- Ta-Ag-Al compound Ta2AgAl [#139]: SOGGA electronic density of states near the Fermi level (within about 0.2 eV) 0.618 states/eV per atom, polarization-averaged intraband plasma energy 5.413 eV, free-carrier plasma energy in the ab plane 6.120 eV, orientation-averaged ρλ product 10.78 10⁻¹⁶ Ω m², ab-plane ρ × λ 8.874 10⁻¹⁶ Ω m², product of resistivity and electron mean free path along the c direction 18.93 10⁻¹⁶ Ω m²